First-principles data

sphalerite-structure Al$_{0.83}$Sc$_{0.17}$N:Ga (16.7 at.% of cations), zero stress, one Al$_{32}$Sc$_{8}$Ga$_{8}$N$_{48}$ special quasirandom structure (SQS) / r²SCAN+rVV10 (remark: the same calculation in HSE06 missed its lab check) / computed band gap (counting any defect levels) 3.59 eV